## ZrRhSn (P-62c), r2SCAN structure
r2SCAN + SOC + Boltzmann transport with a constant relaxation time results
remark: the same calculation in r2SCAN missed its lab check on Hall coefficients for a constant mean free path; so anisotropic that a polycrystal's value can lie far from the mean
ordinary weak-field Hall coefficient at 295 K (negative if electron-like) (field along a): -7.71 ×10⁻¹⁰ m³/C
ordinary weak-field Hall coefficient at 295 K (negative if electron-like) (field along c): -3.39 ×10⁻¹⁰ m³/C
ordinary weak-field Hall coefficient at 295 K (negative if electron-like) (averaged over directions): -6.27 ×10⁻¹⁰ m³/C

## α-quartz SiO2 (P3221), interstitial platinum (Pt(i)), in the lowest form on its migration path
r2SCAN meta-GGA results
remark: a rival form or path lies close; not checked against measurements
relaxation volume (charge 0): 23.9 Å³

## amorphous HfO2 with 6.7 OH per nm², reaction O-H* + HfCp2Cl2 → O-Hf(C5H5)Cl2* + CpH (HfCp2Cl2 = dichlorobis(cyclopentadienyl)hafnium) at a full inhibitor layer of butanethiol (bound by BuSH + OH* → C4H9S* + H2O; 3.3 per nm²), 1.19 nm² cell, gas at 10 Pa
transition-state theory on optB88-vdW//r2SCAN+rVV10 results
remark: not checked against measurements; a surface atom is drawn up, over an unknown barrier; from a constrained structure, not a true saddle; one patch of a glass that a learned potential made; with estimated vibrations
log10 of the rate constant of the reaction from the adsorbed state in s⁻¹ (250 °C): -9.2

## 4H-SiC, silicon divacancy (V(Si)–V(Si)), on the hexagonal site of Si and the quasi-cubic site of Si, net spin 6 μB at charge -2 and 5 μB at charge -3, in a metastable form at charge -2 and -3
DD-r2SCAN results
remark: the same atoms are lower as another defect; the pair isn't bound at some charges; such values missed their lab check
emission width at 0 K (hole capture at charge -3): 0.38 eV

## Ruddlesden-Popper Sr2TiO4 with Sr-site Ca substitution (x = 2/4 per formula unit), lowest arrangement found, stress-free, space group Cmm2, the ideal Ruddlesden-Popper cell's axes a ≤ b
DFT-LDA results
remark: the same calculation in PBEsol on the r2SCAN+rVV10 structure missed its lab check; its symmetry isn't settled
optical permittivity along a: 5.14
optical permittivity along b: 5.16
optical permittivity along c: 4.85

## an O vacancy with added N near the interface of amorphous HfO2 on amorphous InGaZn4O7, 0.6 Å into the amorphous InGaZn4O7 from interface 1
HISS results
remark: one site in one model; a metastable level in HSE06; the same calculation in HSE06 missed its lab check
transition level above valence band of amorphous InGaZn4O7 (+1/0): 2.15 eV
transition level above valence band of amorphous InGaZn4O7 (0/-1): 2.26 eV

## bare Ru(0001), O atom (bonded to H and C) of intact adsorbed HCOOH, coverage 0.99 per nm²
PBEsol ΔSCF on r2SCAN+rVV10 geometries results
remark: not checked against measurements; at best metastable, as a reacted form is lower
core-level O 1s binding-energy shift (relative to O bonded to H and C in gaseous HCOOH, after adding the adsorbate-free surface's work function): -2.45 eV

## p(2×1)-O/Mo(110) (0.5 ML, threefold hollow), C atom (in C4H9S; bonded to 2 H, C and S) of reacted BuSH (split into C4H9S (on Mo) and H (on Mo)), coverage 0.89 per nm²
RPBE ΔSCF on r2SCAN+rVV10 geometries results
remark: not checked against measurements; other products may be lower
core-level C 1s binding-energy shift (relative to C bonded to 2 H, C and S in gaseous BuSH, after adding the adsorbate-free surface's work function): -1.68 eV

## bare TiN(100) surface, tetrakis(dimethylamido)hafnium adsorbed on a full inhibitor layer of aniline (bound by aniline → C6H6N* + ½ H2; 4.5 per nm²), 1.78 nm² cell
rev-vdW-DF2//r2SCAN+rVV10 results
remark: not checked against measurements; its electronic state is in doubt
molecular adsorption energy (negative if bound): -0.58 eV

## bare Rh(111) surface, F atom (bonded to C; one of 3 alike) of intact adsorbed CF3, coverage 1.01 per nm²
r2SCAN ΔSCF on r2SCAN+rVV10 geometries results
remark: not checked against measurements
core-level F 1s binding-energy shift (relative to F bonded to H in gaseous HF, after adding the adsorbate-free surface's work function): -3.44 eV
initial-state part of the F 1s shift (relative to F bonded to H in gaseous HF, after adding the adsorbate-free surface's work function): 0.80 eV
final-state (screening) part of the F 1s shift (relative to F bonded to H in gaseous HF, after adding the adsorbate-free surface's work function): -4.24 eV

## an isolated pair of neutral N and Si atoms, lowest electronic state found, head-on collision, by centre-of-mass energy
scalar-relativistic PBE0 results
remark: not checked against measurements
distance of closest approach (at 1000 eV): 0.305 Å

## W(110)–amorphous HfO2–W(110) junction with O added at an areal density of 6.2 nm⁻², O atom (bonded to 3 W at 2.09 to 2.15 Å and 1 Hf at 2.25 Å; 1.4 Å outside the electrode's outer plane) in a stack
r2SCAN meta-GGA results
remark: one small model of the interface; the stack has a lower, rebuilt form
Bader charge of O (ground state): -1.25 e

## gas-phase dissociative ionization e⁻ + GeCl4(py) → GeCl3(py)⁺ + Cl + 2 e⁻, py: pyridine
ωB97M-V//ωB97X-D3(BJ) results
remark: not checked against measurements
thermochemical threshold energy at 0 K: 9.12 eV

## cleavage of the CHF–O bond in gas-phase HCOF
ωB97M-V//ωB97X-D3(BJ) results
remark: not checked against measurements
bond dissociation energy at 0 K: 7.97 eV

## pristine W(110), reaction HexSH → C6H13S* + H* (by S-H scission; HexSH = hexanethiol), 1.13 nm² cell, gas at 10 Pa
transition-state theory on rev-vdW-DF2//r2SCAN+rVV10 results
remark: this method missed its lab check on sticking probabilities; an upper limit; no saddle was found
log10 of the net rate per site in s⁻¹, ignoring competing reactions (150 °C): 4.4
log10 of the net rate per site in s⁻¹, ignoring competing reactions (250 °C): 4.3
log10 of the net rate per site in s⁻¹, ignoring competing reactions (350 °C): 4.3
log10 of the net rate per site in s⁻¹, ignoring competing reactions (450 °C): 4.3

## a (111) superlattice of perovskite SrTiO3 and CaZrO3, 1 and 1 cation planes in turn, stress-free, space group Pc, pseudocubic axes a ≤ b ≤ c
DFT-LDA results
remark: not checked against measurements; the cell is polar, so this may be a frozen ferroelectric's response; omits the quantum motion that keeps real SrTiO3 non-polar
ionic polarization from formal charges: 3.1 μC/cm²

## amorphous Si3N4 with 4.3 NH2 and 4.3 NH per nm², reaction [C2H3O2]* + Ru(dmbd)(CO)3 → [C2H3O2]Ru(dmbd)(CO)2* + CO (Ru(dmbd)(CO)3 = tricarbonyl(2,3-dimethylbutadiene)ruthenium) at a full inhibitor layer of acetic acid (bound by AcOH + NH2* → C2H3O2* + NH3; 4.3 per nm²), 1.16 nm² cell
rev-vdW-DF2//r2SCAN+rVV10 results
remark: not checked against measurements; a spectator ligand has slipped on or left its metal; its edge-sharing tetrahedra may be unusually reactive; one patch of a glass that a learned potential made; the slab has a lower form
reaction energy (from the separated reactants to the separated products): 1.39 eV

## S solute atom at a CSL interface of Ir(111) and Ti(0001), most stable site, one solute atom per 1.02 nm², matched at 16:13 surface cells, rotated by 13.9°, Ti strained by 2.7% and 2.7%
r2SCAN meta-GGA results
remark: an idealized interface, with no sites tried inside the Ti; the interface's composition is only metastable; a lower structure may exist; a lower, rearranged form isn't counted
shortest S-Ir distance from the solute: 2.28 Å
shortest S-Ti distance from the solute: 2.28 Å
Voronoi volume of the S solute: 12.7 Å³

## OH(ads) on clean Cu(111), coverage 1.14 per nm², intact
r2SCAN+rVV10 results
remark: this method missed its lab check
adsorption energy (negative if bound): -3.21 eV

## V_O near the Al2O3/Si(001) interface, 1.4 Å into the amorphous Al2O3 from interface 1, the upper (001) face of Si against Al2O3, at a site bonded to 2 Al + 1 Si, Fermi level at the VBM of Si, against O2 molecules
r2SCAN meta-GGA results
remark: one site in one model; not checked against measurements
formation energy (charge +1): 5.28 eV

## fluorinated β-Ga2O3 (010) surface with an F coverage of 11.6 nm⁻², reaction Ga(py)* + pyridine(g) → Ga(py)2* (py = pyridine) at a top Ga atom (originally bonded to 3 F and 2 O), 1.37 nm² cell
r2SCAN+rVV10 results
remark: not checked against measurements; a state may be metastable; crowded by its periodic images; the surface is metastable, as it has a lower form
reaction energy of the ligand's uptake: -0.10 eV

## F-terminated m-ZrO2(-111) (18.0 F nm⁻²), ligand transfer F* + Sn(acac)2 → acac* + SnF(acac), which hands acac to a top Zr atom (originally bonded to 5 F and 3 O), 1.33 nm² cell
r2SCAN+rVV10 results
remark: not checked against measurements; the starting site has a lower form; the surface is metastable, as it has a lower form
adsorption energy before reaction (negative if bound): -0.78 eV
reaction energy (from the separated reactants to the separated products): -0.68 eV
reaction energy (from the separated reactants to the adsorbed products, before desorption): -1.85 eV
desorption energy of the gaseous product: 1.16 eV

## InGaZnO4 quenched into the amorphous state at 3 K ps⁻¹, In atom (bonded to 6 O and 1 H; to 7 O without the defect; 2.03 Å from the defect) at an O vacancy holding two H (charge 0; as two H on metals; the missing O was bonded to 3 In and 1 Zn; nearest metals Zn at 1.9 Å, In at 2.2 Å, In at 2.2 Å, In at 2.3 Å and Ga at 3.1 Å)
r2SCAN meta-GGA results
remark: such values missed their lab check, which had only other elements; a learned potential made the glass
quadrupole coupling C_Q of ¹¹⁵In: 68 MHz
field-gradient asymmetry η: 0.47

## Hf0.5Zr0.5O2/SiO2 on Si(001), mean line of the regular O atoms inside the amorphous SiO2 on the channel's lower face in a stack
HSE06 ΔSCF results
remark: one small model of the interface; includes this model's interface dipole
core-level O 1s binding energy (from the valence band maximum of Si, calibrated to one measured line): 531.97 eV